First-principles data

Q: What does scalar-relativistic LDA give for a neutral Li atom interacting with a neutral Cu atom in vacuum (most stable electronic state found, E = 0 for the dissociated atoms) (remark: not checked against measurements)?
A: The interaction potential at an internuclear distance of 1.3 Å is 2.118 eV, the interaction potential at an internuclear distance of 1.4 Å is 0.668 eV, the interaction potential at an internuclear distance of 1.5 Å is -0.363 eV, the interaction potential at an internuclear distance of 1.6 Å is -1.101 eV and the interaction potential at an internuclear distance of 1.8 Å is -1.987 eV.

Task: estimate the r2SCAN ΔSCF on r2SCAN+rVV10 geometries result for a C atom (in C5HF6O2; bonded to O and 2 C; one of 2 alike) of reacted hexafluoroacetylacetone (enol) (split into C5HF6O2 (on Hf) and H (on O)) on amorphous HfO2 with 6.7 OH per nm² (coverage 0.84 per nm²) (remark: not checked against measurements; one small patch, and a learned potential made the glass; other products may be lower; less sure, as electrons probably drifted into a level that the hole pulls down).
Answer: C 1s core-level shift (CLS) with respect to the C atom of the free Hhfac molecule that is bonded to O and 2 C and lies 1.23, 1.43 and 1.54 Å from its heavy neighbours -2.46 eV and final-state (screening) part of the C 1s shift (relative to C bonded to O and 2 C in gaseous Hhfac, 1.23, 1.43 and 1.54 Å from its heavy neighbours) -1.43 eV

Q: What does transition-state theory on ωB97M-V//r2SCAN+rVV10 give for ethanethiol adsorbed on methylated a-SiO$_{2}$ representing SiOCH, with surface densities of 2.8 nm⁻² for Si-CH$_{3}$ and 1.4 nm⁻² for OH (lateral cell area: 1.45 nm²) (remark: not checked against measurements; one patch of a glass that a learned potential made; the slab may have a lower form)?
A: The Arrhenius activation energy for molecular desorption (250 °C) is 0.52 eV, the log10 of the first-order rate constant for molecular desorption in s⁻¹ at 150 °C is 9.8, the log10 of the first-order rate constant for molecular desorption in s⁻¹ at 250 °C is 11.0, the log10 of the first-order rate constant for molecular desorption in s⁻¹ at 350 °C is 11.8 and the log10 of the first-order rate constant for molecular desorption in s⁻¹ at 450 °C is 12.4.

Task: estimate the LAK on r2SCAN geometries result for an O atom (neighbours Ga at 1.89 Å (which has 3 O), In at 2.15 Å (6 O), Zn at 2.16 Å (5 O), In at 2.30 Å (6 O); 3.28 Å from the defect) at an O vacancy (charge +1; the missing O was bonded to 1 Ga and 2 Zn; nearest metals Ga at 1.8 Å, Zn at 2.1 Å, Zn at 2.1 Å, Zn at 3.2 Å and Zn at 3.5 Å) in a-InGaZnO$_{4}$ (cooling rate 3 K/ps) (remark: a learned potential made the glass; this form is never the stable one in HSE06).
Answer: integrated s spin density within the atom's PAW sphere 0.004 electrons and α minus β p-electron population in the atom's PAW sphere 0.048 electrons

Q: What does BEEF-vdW on rescaled rev-vdW-DF2 geometries give for migration of the B atom deeper into Ru at its (0001) surface (boron at 1.7 atoms per nm², moving from its lowest energy minimum at depths up to 2.15 Å to its lowest at depths of 2.15 to 4.3 Å) (remark: not checked against measurements)?
A: The ZPE-uncorrected overall barrier is 2.43 eV.

Q: What does LAK + defect scattering theory give for interstitial B in Rh (Fm-3m)?
A: The residual resistivity per atomic percent in the dilute limit is 1.36 μΩ cm per at.%.

Task: estimate the RPBE//rev-vdW-DF2 result for *SiI$_{2}$OCH(CH$_{2}$N(CH$_{3}$)$_{2}$)(CH$_{3}$) dissociation to *dmap + *SiI$_{2}$ on the Ni termination of δ-Ni$_{2}$Si(100) (unit cell with b < a < c) (dmap: 1-dimethylamino-2-propoxide) (remark: a lower path, on which other bonds change too, may exist).
Answer: activation barrier relative to the adsorbed reactant 1.28 eV

Task: estimate the a collision-limit estimate on ωB97M(2)//PBE0-D3(BJ) result for the gas-phase reaction Mo(CO)3 → Mo(CO)2 + CO (remark: not checked against measurements).
Answer: log₁₀ of the upper-bound high-pressure-limit rate coefficient in s⁻¹ at 200 °C -9.3, log₁₀ of the upper-bound high-pressure-limit rate coefficient in s⁻¹ at 300 °C -4.4 and log₁₀ of the upper-bound high-pressure-limit rate coefficient in s⁻¹ at 400 °C -0.9

Q: What does r2SCAN ΔSCF give for the (B$_{\mathrm{Si}}$–F$_{\mathrm{i}}$) defect complex in diamond cubic Si (Fd$\bar{3}$m) (charge 0, atom: F with 2 Si at 1.74 to 1.77 Å, part of the defect) (remark: such values missed their lab check, which had only other elements; one k-point can split like atoms by about 0.3 eV)?
A: The F 1s core-level binding energy shift relative to interstitial F in charge state +1 is -0.39 eV, the initial-state F 1s binding-energy shift with respect to the F interstitial with charge +1 is -0.42 eV and the final-state component of the F 1s CLS (vs. F_i with q = +1) is 0.03 eV.

Task: estimate the r2SCAN on HSE06 geometries result for a vacancy of O next to a vacancy of O in monoclinic ZrO2 (P21/c) (charge -1, spin 1/2, on the O site with 4 Zr at a mean 2.21 Å and the O site with 4 Zr at a mean 2.21 Å, about Ci symmetry, nucleus: Zr with 5 O at 2.06 to 2.26 Å, with the most spin, mean of 2 alike) (remark: hardly checked against measurements for such a metal; much of the isotropic part may be the PAW potential's error; the isotropic part is numerically unsure by about 3 MHz; the orbital term is left out, and may be large; the isotropic part lacks core polarization; in a test radical the isotropic part was over 25% off the all-electron value).
Answer: isotropic component of the ⁹¹Zr hyperfine tensor -8.22 MHz

Task: estimate the B2GP-PLYP-D3(BJ)//ωB97X-D3(BJ) result for gaseous ZrHCl (name: chlorohydridozirconium) (remark: not checked against measurements).
Answer: vertical IE 7.25 eV, adiabatic ionization energy 7.02 eV, adiabatic electron affinity 1.05 eV and negative-ion vertical detachment energy 1.15 eV

Task: estimate the DD-RSH-CAM result for the point defect Be$_{\mathrm{B}}$ in cubic BN (F$\bar{4}$3m) (remark: this method missed its lab check on levels).
Answer: zero-phonon line for electron capture in charge state 0 5.94 eV, relaxation energy for electron capture in charge state 0 0.65 eV, ⟨ħω⟩ (e⁻ capture, initial q = 0) 122 meV, lower limit on the Huang–Rhys factor for electron capture by a center of charge 0 5.3, classical barrier for nonradiative electron capture in the 0 charge state 10.77 eV and emission peak energy for radiative electron capture in charge state 0 5.29 eV

Q: What does optB88-vdW//rev-vdW-DF2 give for hydrogen loss from adsorbed CHNH$_{2}$ (CHNH$_{2}$* → CNH$_{2}$* + H*) on the Si/Ti-terminated C54-TiSi$_{2}$(131) slab with bulk axes a < b < c (remark: the same calculation in rev-vdW-DF2 missed its lab check)?
A: The activation barrier relative to the adsorbed reactant is 0.78 eV.

Task: estimate the rev-vdW-DF2//r2SCAN+rVV10 result for the reaction Cu* + Cl* + CH3COOH(g) → Cu(CH3COO)* + HCl(g) at a top Cu atom (originally bonded to 3 Cl) on CuCl(110) (1.60 nm² cell) (remark: not checked against measurements; the whole slab distorted, so it may not be the real surface).
Answer: reaction energy of the ligand's uptake 0.52 eV

Task: estimate the r2SCAN-D4/SMD//B3LYP-D4 result for Ge–O bond cleavage in GeCl$_{2}$(OH)-OGeH$_{3}$ (a cluster model of GeO$_{2}$) by HF in aqueous solution (1 M etchant, 3 more waters treated explicitly, associative channel) (remark: this method missed its lab check; the vibrations don't confirm a saddle).
Answer: overall free-energy barrier ΔG‡ (25 °C, largest climb from the reactants or any earlier minimum) 38.4 kJ/mol and log10 of the pseudo-first-order Eyring rate constant per bond in s⁻¹ at 25 °C and 1 mol/L etchant 6.1

Q: What does r2SCAN on HSE06 geometries give for the point defect B$_{\mathrm{Si}}$ in beta-Si$_{3}$N$_{4}$ (charge 0, spin 1/2, about Cs symmetry, nucleus: Si with 4 N at 1.73 to 1.75 Å, 4.13 Å from the atom with the most spin, mean of 2 alike)?
A: The N↑ − N↓ in the atom's Voronoi cell is 0.000 electrons.